[r2SCAN] antifluorite Li2S [Fm-3m, no. 225], neutral hydrogen at an interstitial site (H_i), 48-site supercell: largest shift of a host atom = 0.026 Å
[PBE+D3(BJ)] hexagonal NbWS4 [P-6m2, no. 187], neutral lithium at an interstitial site (Li_i), 24-site supercell: largest shift of a host atom = 0.087 Å
[r2SCAN] OsO2 [P42/mnm], neutral B interstitial, 24-atom cell: largest shift of a host atom = 0.352 Å
[LDA] trigonal TaWMoP3 [P3m1, no. 156], neutral oxygen at an interstitial site (O_i), 24-site supercell: largest shift of a host atom = 0.629 Å